compound  space group  system  method  remark  result
Ru  P63/mmc  randomly placed F atoms on Ru sites, 3.1 per 100 lattice sites, atoms at rest, averaged over directions  PBEsol + Kubo-Greenwood  many defects may have changed form on relaxing  ρ_res 24.8 μΩ-cm; residual electrical resistivity normalized by defect concentration 7.9 μΩ cm per % of sites
amorphous In-Ga-Zn-O (In:Ga:Zn = 5:1:6)  -  O atom (bonded to 1 In and 3 Zn; 3.04 Å from the defect) at interstitial H (charge +1; as a hydroxyl; nearest metals Zn at 2.5 Å, Zn at 2.5 Å, Zn at 2.5 Å, Zn at 2.6 Å and Zn at 2.8 Å)  HSE06 on r2SCAN geometries  such values missed their lab check; a learned potential made the glass; includes a lasting rearrangement of the glass  electric quadrupole coupling constant C_Q of the O-17 nucleus -1.36 MHz
α-quartz SiO2  P3221  S on O's site next to interstitial Cu, charge 0, spin 1/2, about C1 symmetry, nucleus: O with 2 Si at 1.62 to 1.63 Å, 4.48 Å from the atom with the most spin  hybrid DFT (HSE06)  this charge is never the stable one  ¹⁷O principal hyperfine coupling constant (smallest in magnitude) -3.58 MHz; intermediate-magnitude principal value of the ¹⁷O hyperfine tensor -3.68 MHz; ¹⁷O A-tensor eigenvalue of largest magnitude -10.2 MHz; core spin-polarisation contribution to A_iso(¹⁷O) 1.59 MHz
monoclinic HfO2(-111) hydroxylated to 2.3 bridged and 2.3 terminal OH groups/nm²  -  P atom (in Cl2P; bonded to 2 Cl, and to O of the surface) of reacted PCl3 (split into Cl2P (on Hf and O) and Cl (on Hf)), coverage 0.76 × 10¹⁴ cm⁻²  r2SCAN ΔSCF on r2SCAN+rVV10 geometries  not checked against measurements; other products may be lower  ΔE_B(P 2p3/2) relative to P bound to 3 Cl in PCl3(g) -1.99 eV; initial-state term of ΔE_B(P 2p3/2) relative to P attached to 3 Cl in PCl3 gas -0.85 eV; final-state contribution to the P 2p3/2 core-level shift relative to P bonded to 3 Cl in gas-phase PCl3 -1.14 eV
Si(100)-(2×1), with one H on each dimer atom  -  band of the C-C stretch of CH3 bonded to C (mixed with the N-C stretch of CH2 bonded to C and N; Si-N stretch of N bonded to two C and Si; the lower in wavenumber of 2 such; one mode per cell) at the reacting site after the step Si-H* + Hf(NEtMe)4 → Si-NEtMe* + HfH(NEtMe)3, 1.2 nm² cell  DFT (PBEsol)  not checked against measurements; the product may have lower forms; rough, from few k-points  I_IR per cell (in-plane, x + y) 33 km/mol
Zn2SiO4 with an amorphous structure  -  reaction Si-O + HCl → Si-Cl + H-O of one molecule with one Si-O bond, at one 1.61 Å bond chosen for a low-energy saddle point, where the Si under attack has 4 O neighbours and the leaving O has 1 Si and 2 Zn, its other bonds lying at 100° and 163° to this one  PBE0-D3(BJ) on r2SCAN+rVV10 geometries  a learned potential made the glass  calculated gamma-point energy gap of the simulation cell before exposure to the molecule 4.85 eV
monoclinic ZnGaInO4  P2/m  Zn_Ga–Hf_In, Ga and Zn ordered in rows, charge +1, spin 1/2, on the In site with 6 O at a mean 2.19 Å, about Cs symmetry, nucleus: In with 6 O at 2.15 to 2.25 Å, 3.14 Å from the atom with the most spin  hybrid DFT (HSE06)  the isotropic part lacks core polarization  A_iso(¹¹⁵In) -12.7 MHz; axial component of the ¹¹⁵In hyperfine tensor, (A∥ − a_iso)/2 -0.43 MHz
aqueous cleavage of the Si-O bond of Si(OSiH3)2(CH3)-OSiH3 (a cluster model of a low-k organosilicate) by water (helped by F⁻)  -  3 additional explicit water molecules, 1 M etchant, associative mechanism  ωB97M-V/SMD//B3LYP-D4  this method missed its lab check  relative electronic energy of the first intermediate (adduct, separated reactants = 0) -8.6 kJ mol⁻¹; E_el(TS2, 2 H transfers) − E_el(separated reactants) 22.1 kJ mol⁻¹; electronic energy of the addition intermediate Int2 relative to the separated-reactant asymptote 3.0 kJ mol⁻¹; electronic energy of TS3 (Si–O bond cleavage and H transfer) relative to separated reactants 7.1 kJ mol⁻¹